First-principles data

With hybrid DFT (HSE06), we obtain for CsRbLi2Cl4 (Amm2) a formation energy per atom of -2.02 eV/atom.